tetragonal intermetallic GaSn2Bi (space group #122) / LDA / enthalpy of formation 0.08 eV/atom
hexagonal ordered Zr0.5Ti0.5As (space group #186), (10-10) facet / r2SCAN / surface energy σ 1.16 J m⁻²
tetragonal Cu2CdSiSe4 (space group #121) / r²SCAN+rVV10 / enthalpy of formation -0.46 eV/atom
YCu3O2(SeO3)2Cl (space group Pmmn) / r²SCAN+U / calculated minimum direct band gap 1.98 eV / calculated band gap including spin-orbit coupling 1.78 eV